| Formula | Space group | System | Functional | Remark | Result |
|---|---|---|---|---|---|
| 3C-SiC | F-43m | interstitial N, in its lowest form at each charge | r2SCAN | the spin is unsure; not checked against measurements | ε(+/0) − Ev 0.72 eV; d(ET − EV)/dp, +1/0 level 6 meV/GPa; ∂(E_CBM − ε(+1/0))/∂P -9 meV/GPa |
| monoclinic zirconium(IV) oxide | - | Li_Zr, overall spin moment 1 μB when the defect charge is 0, 0 μB when it is -1 | DD-r²SCAN | - | ε(0/−) − Ev 1.93 eV; Ec − ε(0/−) 4.08 eV |